Calculated properties

Q: What does HSE06 give for a substitutional In impurity at the Al site (InAl) (next to 12 Al) in Cu2Al5 intermetallic (R-3m) (substituted fraction x = 1/35)?
A: The mean density of states in a window of roughly ±0.4 eV centred on EF is 0.293 states/eV per atom.

Q: What does r2SCAN give for a (100)-oriented surface of MgGa2Al2 intermetallic (I4/mmm) (4.1 Å thick film) (remark: doubtful)?
A: The mean density of states in a window of roughly ±0.2 eV centred on EF is 0.342 states/eV per atom.

Q: What does PBEsol give for a (11-20)-oriented surface of calcium gold phosphide CaAuP (P63/mmc) (8.5 Å thick film)?
A: The electron affinity χ is 3.36 eV.

Task: estimate the r2SCAN result for a neutral Ge vacancy (site 3 of 9) in Sn7Ge9 (Cm) (48-atom cell, Sn-rich) (remark: doubtful: a label or description may not fit the structure that was computed).
Answer: ΔEf 0.61 eV

Task: estimate the r2SCAN result for the (100) surface of BiInO3 (Pna21) (6.0 Å film).
Answer: ionization energy 6.29 eV

Q: What does PBEsol+D3(BJ) give for KSrCaBiO5 (Imm2) (remark: doubtful: it includes the strain energy of another functional's geometry)?
A: The enthalpy of formation is -2.11 eV atom⁻¹.

Q: What does PBEsol give for Mg2Pb3S4Se (R-3m)?
A: The Debye temperature ΘD from the average sound velocity is 264.3 K.

Task: estimate the vdW-DF result for La3Ni7Cu2 intermetallic (C2/m).
Answer: mean density of states in a window of roughly ±0.4 eV centred on EF 0.672 states/eV per atom

Q: What does AM05 give for a substitutional As impurity at the Sb site (AsSb) (site 1 of 2) in scandium bismuth antimonide Sc8BiSb5 (I-4) (substituted fraction x = 1/10)?
A: The mean density of states in a window of roughly ±0.4 eV centred on EF is 0.962 states/eV per atom.

Q: What does r2SCAN+D3(BJ) give for La2SeF2Cl2 (R-3m)?
A: The atomic volume is 22.6 Å³ per atom.

Q: What does MACE-MPA-0 (machine-learned potential) give for La4Sb3Bi (I4/mmm)?
A: The C44 is 21.82 GPa, the ν (Hill average) is 0.240, the vL (polycrystal) is 3.718 km/s, the speed of sound (shear waves, polycrystal) is 2.174 km/s and the Debye temperature ΘD from the average sound velocity is 217.8 K.

Task: estimate the PBEsol result for AuAg2In4 (P-1).
Answer: atomic volume 21.9 Å³ per atom

Q: What does r2SCAN give for Cu5Al intermetallic (P3m1)?
A: The lattice constant a is 2.608 Å and the lattice parameter c is 24.59 Å.

Task: estimate the r2SCAN+D3(BJ) result for a neutral P monovacancy (VP) in SiP (P-3m1) (supercell size: 36 atoms).
Answer: average outward breathing displacement of the defect's nearest neighbours -0.124 Å and displacement d_max of the most displaced host atom 0.145 Å

Task: estimate the PBEsol result for a (010)-oriented surface of indium gallium sulfide InGaS2 (P21/m) (11.0 Å thick film).
Answer: ionization energy 4.89 eV

Task: estimate the r2SCAN result for the (001) surface of CaFeGe2O6 (C2/c) (5.2 Å film).
Answer: net magnetic moment μ 0.40 μB/atom